DFT results

Calculations on TiZrO4 (C2/m) (+3% uniaxial strain along [001], other dimensions held) with r2SCAN yield a mean nearest-neighbour (NN) spacing of 1.925 Å, a d_min(Ti–first shell) of 1.842 Å and a d_max from Ti to its first coordination shell of 2.265 Å.
Calculations on InPbGaF₆ (P312, No. 149) (using the InCdGaF₆ cell parameters) with r2SCAN yield a mean nearest-neighbour (NN) spacing of 2.033 Å and an average distance from the Pb site to its 6 nearest neighbors of 2.399 Å.
Calculations on Sr2InBi5 (I4/mmm) (on the lattice of Ca2InBi5) with PBEsol yield a mean nearest-neighbour (NN) spacing of 3.449 Å and an average distance from the Sr site to its 12 nearest neighbors of 3.454 Å.
With HSE06, we obtain for Cs₂BaPb₂Te₄ (C2/m, No. 12) ([001]–[010] shear strain: +3.6%) a mean nearest-neighbour (NN) spacing of 3.237 Å, a d_min(Ba–first shell) of 3.472 Å and a d_max from Ba to its first coordination shell of 3.525 Å.
With HSE06, we obtain for Ba₂ScBiO₆ (R-3, No. 148) (using the Pb₂ScBiO₆ cell parameters) a mean nearest-neighbour (NN) spacing of 2.217 Å and an average distance from the Ba site to its 6 nearest neighbors of 2.875 Å.
With r2SCAN+D3(BJ), we obtain for TaSn₃Se₈ (P-3m1, No. 164) (using the TaSn₃S₈ cell parameters) a mean nearest-neighbour (NN) spacing of 2.627 Å and an average distance from the Se site to its 3 nearest neighbors of 2.628 Å.
Calculations on Pb2GeSi (R3m) (on the lattice of Sn2GeSi) with r2SCAN yield a mean nearest-neighbour (NN) spacing of 2.570 Å and an average distance from the Pb site to its 4 nearest neighbors of 2.731 Å.
Calculations on La₃Cu₂Zn₄ (C2/m, No. 12) ([100]–[010] shear strain: +3.6%) with r2SCAN yield a mean nearest-neighbour (NN) spacing of 2.763 Å, a d_min(La–first shell) of 3.126 Å and a d_max from La to its first coordination shell of 3.721 Å.
Calculations on LaRuAl (C2/m, No. 12) with r2SCAN (remark: doubtful: two programs disagree under PBEsol) yield a mean nearest-neighbour (NN) spacing of 2.515 Å.
With r2SCAN, we obtain for CdMnTe₂ (Cm, No. 8) ((001)-plane biaxial strain: +2%, cell clamped out of plane) a mean nearest-neighbour (NN) spacing of 2.796 Å, a d_min(Te–first shell) of 2.765 Å and a d_max from Te to its first coordination shell of 2.870 Å.
Calculations on SnBr2 (P-3m1) (on the lattice of GeBr2) with rev-vdW-DF2 yield a mean nearest-neighbour (NN) spacing of 2.948 Å and an average distance from the Sn site to its 6 nearest neighbors of 2.948 Å.
With r2SCAN, we obtain for Sr₂MnO₃ (C2/c, No. 15) ((001)-plane biaxial strain: +2%, cell clamped out of plane) (remark: not the ground state) a mean nearest-neighbour (NN) spacing of 2.185 Å, a d_min(Sr–first shell) of 2.481 Å and a d_max from Sr to its first coordination shell of 2.800 Å.
Calculations on MgZn₂O₃ (P-3m1, No. 164) ((0001)-plane biaxial strain: +1.6%, cell clamped out of plane) with HSE06 yield a mean nearest-neighbour (NN) spacing of 2.147 Å, a d_min(Zn–first shell) of 2.158 Å and a d_max from Zn to its first coordination shell of 2.166 Å.
With r2SCAN, we obtain for Sr3As2O8 (R-3m) (on the lattice of Sr3Nb2O8) a mean nearest-neighbour (NN) spacing of 1.890 Å and an average distance from the As site to its 4 nearest neighbors of 1.714 Å.
Calculations on Cu2GeSe3 (Cc) (+3.6% shear strain between [100] and [010]) with r2SCAN yield a mean nearest-neighbour (NN) spacing of 2.384 Å, a d_min(Ge–first shell) of 2.364 Å and a d_max from Ge to its first coordination shell of 2.509 Å.
With PBEsol, we obtain for GdOH (R-3m, No. 166) (using the AcOH cell parameters) a mean nearest-neighbour (NN) spacing of 2.321 Å and an average distance from the Gd site to its 8 nearest neighbors of 2.566 Å.